At the PBEsol on r2SCAN geometries level, the (111) nanotwin three interplanar spacings thick in cadmium(II) selenide (F-43m, No. 216) (for the pair of bounding faces) shows a step in an electron's potential energy across the fault (going towards the cation face) of 0.046 eV.
At the LAK ΔSCF on r2SCAN geometries level, an O atom (neighbours In at 2.01 Å (which has 5 O), In at 2.06 Å (5 O), In at 2.12 Å (6 O); 2.94 Å from the defect) at an O vacancy (charge +2; the missing O was bonded to 4 In; nearest metals In at 2.5 Å, In at 2.6 Å, In at 2.6 Å, In at 2.8 Å and In at 3.3 Å) in amorphous In2O3 (a-In2O3) (remark: not checked against measurements; a learned potential made the glass; without the cell's charged background, about 0.2 eV higher per unit of positive charge) shows a core-level O 1s binding-energy shift (relative to its element's mean in the defect-free film) of 0.14 eV.
According to RPBE//rev-vdW-DF2, the elementary step H2O* → OH* + H* on O-covered Mo(110) with 10.7 preadsorbed O atoms per nm² (in-plane cell area 1.12 nm²) (remark: the layer rearranges into a lower form than its reference; the layer has a lower arrangement that the search missed; counts from the reactant's rearranged layer) has an activation barrier from the adsorbed reactant of 0.85 eV and a reverse activation barrier from the separately adsorbed products of 1.64 eV.
At the r²SCAN level, one Sb interstitial in organosilicate glass (SiCOH) with one CH3 per Si (charge state +1, averaged over the lowest-energy site in each cell) (remark: this method missed its lab check; the glass is a bond-switching model) shows a distance from Sb to its nearest atom of 1.72 Å.
At the PBEsol level, Co migration by the interstitial mechanism in monoclinic HfO2 (P21/c) (path: the lowest for long-range travel within one plane, charge 0) (remark: a rival form or path lies close; the supercell may bias an open shell's anisotropy; not checked against measurements) shows a lowest principal value of the saddle's elastic dipole less the ground state's orientation average (positive if it expands the crystal) of 0.0 eV, a middle principal value of the saddle's elastic dipole less the ground state's orientation average (positive if it expands the crystal) of 14.1 eV and a highest principal value of the saddle's elastic dipole less the ground state's orientation average (positive if it expands the crystal) of 17.6 eV.
According to r2SCAN+rVV10, the etch step (*Si)2(*SiCl)SiCl + HCl(g) → (*Si)(*SiCl)SiCl2 + *SiH (HCl breaking the Si-Si back bond) on mono-Cl-terminated Si(100)-(2×1) (one Cl bonded to each dimer atom) (surface area of 1.18 nm² per cell) (remark: not checked against measurements) has an adsorption energy before reaction (negative if bound) of -0.16 eV and a reaction energy (from the separated reactants to the product) of 0.13 eV.
At the transition-state theory on ωB97M-V//r2SCAN+rVV10 level, the reaction N-H* + Ru(EtCp)2 → N-Ru(EtCp)* + EtCpH (Ru(EtCp)2 = bis(ethylcyclopentadienyl)ruthenium) at a full inhibitor layer of acetic acid (bound by AcOH + NH2* → C2H3O2* + NH3; 4.3 per nm²) on non-crystalline Si3N4 with 4.3 surface NH2 and 4.3 surface NH per square nanometer (in-plane cell area 1.16 nm², pressure of the gas 10 Pa) (remark: not checked against measurements; a spectator ligand has slipped on or left its metal; its edge-sharing tetrahedra may be unusually reactive; one patch of a glass that a learned potential made; the slab has a lower form; with estimated vibrations) shows a Arrhenius activation energy of the reaction from the adsorbed state (250 °C) of 3.34 eV, a log10 of the rate constant of the reaction from the adsorbed state in s⁻¹ (250 °C) of -19.2, a log10 of the reverse rate constant in s⁻¹ (250 °C) of 4.6 and a log10 of the reaction probability per collision (250 °C) of -29.0.
According to PBEsol ΔSCF on r2SCAN+rVV10 geometries, an N atom (in C9H24HfN3; bonded to 2 C and Hf; one of 2 alike) of the adsorbed product of the step O-H* + Hf(NEtMe)4 → O-Hf(NEtMe)3* + HNEtMe on amorphous SiO2 with 4.1 OH groups/nm² (surface coverage 0.69 nm⁻²) (remark: not checked against measurements; one small patch, and a learned potential made the glass; the surface is metastable, as it has a lower form; the product may have lower forms) has a core-level N 1s binding-energy shift (relative to N bonded to 2 C and Hf in gaseous Hf(NEtMe)4) of 0.50 eV.
According to r²SCAN, an H atom (no metal; nearest O at 2.77 and 2.83 Å; H at 0.766 Å) at an O vacancy holding two H (charge +1; as H2; the missing O was bonded to 2 In, 1 Ga and 1 Zn; nearest metals Ga at 2.0 Å, Zn at 2.6 Å, In at 2.8 Å, In at 3.1 Å and In at 3.6 Å) in amorphous phase of In-Ga-Zn-O with 3:2:1 cation stoichiometry (remark: a learned potential made the glass; it may ionize in a larger cell; this form is never the stable one in HSE06) has a net s spin on the atom (in its PAW sphere) of -0.006 electrons.
According to rev-vdW-DF2, the reaction AlH(CH3)2* → Al(CH3)2* + H* on Al-terminated θ-CuAl2(001) precovered with 6.8 CH3 per nm² (1.46 nm² cell) (remark: this method missed its lab check on clean surfaces' barriers; the barrier may be too high, as the path starts above the reactants' lowest state; the surface itself rearranges; the layer rearranges into a higher form than its reference, and a lower one may exist) has an energy of the transition state relative to the gas-phase reactant of -0.24 eV and an energy of the transition state less that on the clean surface, both relative to the gas of 0.84 eV.
At the r2SCAN-D4//ωB97X-D3(BJ) level, the gas-phase electron-impact dissociative ionization AsH(CF3) + e⁻ → As(CF3)⁺ (rearranged) + H + 2e⁻ (remark: not checked against measurements) shows a thermochemical threshold energy at 0 K of 11.45 eV.
According to RPBE//rev-vdW-DF2, the reaction SiH3CH3(a) → SiH2CH3(a) + H(a) on RhSi(011) in the MnP structure with Si termination (axes b < a < c) has an energy of the transition state relative to the gas-phase reactant of 0.20 eV.
According to r²SCAN, a Ga atom (bonded to 4 O; 3.74 Å from the defect) at an O vacancy holding two H (charge 0; as two H on metals; the missing O was bonded to 3 In and 1 Zn; nearest metals Zn at 1.9 Å, In at 2.2 Å, In at 2.2 Å, In at 2.3 Å and Ga at 3.1 Å) in non-crystalline InGaZnO4 formed by cooling at 3 kelvin per picosecond (remark: such values missed their lab check; a learned potential made the glass) has a quadrupole coupling C_Q of ⁷¹Ga of 14.4 MHz and a field-gradient asymmetry η of 0.54.
According to RPBE on PBEsol geometries, Nb_Ru at an edge ⟨a⟩ dislocation with a prismatic glide plane in ruthenium metal (P6_3/mmc, No. 194) (dislocation with 1/3⟨11-20⟩ Burgers vector on the (1-100) slip plane, line sense along [0001], supercell length 8.5 Å per defect along the line) (remark: the same calculation in r2SCAN missed its lab check in other metals) has a binding energy to the dislocation (positive if they attract) of 1.10 eV.
According to r²SCAN, a Zn atom (bonded to 4 O; 1.82 Å from the defect) at an O vacancy (charge +2; the missing O was bonded to 1 Ga and 3 Zn; nearest metals Zn at 1.8 Å, Zn at 2.3 Å, Zn at 2.3 Å, Ga at 2.3 Å and Ga at 3.2 Å) in amorphous phase of In-Ga-Zn-O with 1:1:4 cation stoichiometry (remark: not checked against measurements; a learned potential made the glass; includes a lasting rearrangement of the glass; without the cell's charged background, about 0.2 eV higher per unit of positive charge; with the core hole its sign may differ) has an initial-state Zn 1s binding-energy shift (relative to its element's mean in the defect-free film) of -0.49 eV and an initial-state Zn 1s binding-energy shift (relative to the same atom without the defect) of -0.45 eV.
At the HSE06 ΔSCF on r2SCAN geometries level, an O atom (neighbours Ga at 1.80 Å (which has 4 O), Zn at 1.96 Å (4 O), In at 2.16 Å (6 O); H at 2.27 Å; 2.28 Å from the defect) at interstitial H (charge -1; as H on metal; nearest metals In at 1.8 Å, In at 2.0 Å, Ga at 2.8 Å, In at 3.1 Å and Zn at 3.2 Å) in amorphous phase of In-Ga-Zn-O with 2:2:1 cation stoichiometry (remark: not checked against measurements; a learned potential made the glass; usually not the lowest form at this charge; without the cell's charged background, about 0.2 eV higher per unit of positive charge) shows a core-level O 1s binding-energy shift (relative to its element's mean in the defect-free film) of -0.31 eV.
At the r2SCAN+rVV10//rev-vdW-DF2 level, Ni(CO)4* + O* -> Ni(CO)3* + CO2* on Ni (111) (remark: the same calculation in rev-vdW-DF2 missed its lab check; the barrier may be far too high, as the path may not begin at the reactant's lowest pose; only an estimate, as no saddle converged; a reactant or product has no intact minimum) shows an activation barrier from the separately adsorbed reactants of 1.06 eV.
According to TASK on r2SCAN+rVV10 geometries, the TiC/o-Hf0.5Zr0.5O2/TiC stack in short circuit ((001)-oriented Pca2_1 film, Ti-terminated (111) electrodes) (single-domain ordered-alloy slab with 8 cation planes, rock-salt-structured TiC strained to match it, abrupt contacts, P = 0 for cubic fluorite) (remark: the same calculation in r2SCAN+rVV10 missed its lab check; includes any change in the interface's bonding) has a change in the electron barrier on polarization switching (pointing away from the electrode minus toward it) of 0.39 eV.
According to RPBE, one adsorbed Cl atom on an Co(0001) substrate has a distance to the nearest Co atom (at the easiest hop's saddle) of 2.33 Å, a height above the clean surface's outermost atom (at the easiest hop's saddle) of 1.99 Å, a Bader charge (at the easiest hop's saddle) of -0.54 e and a magnitude of its Hirshfeld spin moment (at the easiest hop's saddle) of 0.09 μB.
According to PBEsol ΔSCF on r2SCAN+rVV10 geometries, a surface Zn atom (bonded to 4 O; 1.3 Å below the adsorbate-free surface's top heavy atom) beside the adsorbed product of the step OH* + CF3COOH → O2CCF3* + H2O on hydroxylated (0001) slab of wurtzite ZnO (bridging OH: 5.6 nm⁻²) (surface coverage 0.92 nm⁻²) (remark: its lab check passed, but had no case like this; the slab has an unscreened polarization field; the slab's own field lowers the top's lines by roughly 0.2 eV against the substrate's; its calibration, in a metal, may not carry over; the product may have lower forms) has a core-level Zn 2p3/2 binding energy (from the vacuum level of the adsorbate-free surface, calibrated to one measured line) of 1024.65 eV.
According to r²SCAN, a defect-free In-O bonding site near the interface of an a-SiO2 film on a-InGaZnO4 (model 2) (0.4 Å into the amorphous SiO2 from interface 1, total charge 0, reaction: among the atoms of In-O + HCl, a step that breaks In-O, In-O and In-O and forms In-O, In-O, In-Cl and Zn-O) (remark: one path at one site in one model; an end point may not be fully relaxed; may include a change elsewhere in the stack; not checked against measurements) has a reaction energy (final less initial state) of 0.03 eV.
According to r²SCAN, gallium(III) nitride (P6_3mc, No. 186) (wurtzite-type, sheared along [0001] on (10-10) with the remaining stresses relaxed to zero) (remark: past the first instability in r2SCAN) has a lowest phonon frequency (over a small supercell's wavevectors without the translations, negative if imaginary, at 35% shear strain) of -0.72 THz.
According to r²SCAN, O-deficient site (V_O) with 2 F added, close to the a-Al2O3/a-InGaZnO4 interface (1.5 Å from interface 1 on the amorphous InGaZnO4 side) (remark: one site in one model; a nearby site is lower; a lower state of another sort isn't counted; a lower structure may be missing; includes a wider rearrangement of the stack; not checked against measurements) has a binding energy (positive if bound) relative to 2 separate atoms of interstitial F 6.3 Å into the amorphous InGaZnO4 (Fermi level at the CBM of amorphous InGaZnO4) of 2.23 eV.
At the LAK + Boltzmann transport level, P-3m1 Pt2Al3(01-12) under a thin melt-quenched SiO2 layer (layer with 40 atoms nm⁻², mean of 2 structures, cell cross-section 151 Å²) (remark: the same calculation in r2SCAN missed its lab check on pure metals; a learned potential made the layer) shows a diffuseness 1 - p of electron scattering (share of drift momentum lost, 0 if specular) of 0.891, an added resistivity times thickness per surface of a thick film (averaged over current directions) of 25.95 μΩ cm nm, an added resistivity times thickness per surface of a thick film (current along [2-1-10]) of 21.39 μΩ cm nm and an added resistivity times thickness per surface of a thick film (current along [01-1-1]) of 30.50 μΩ cm nm.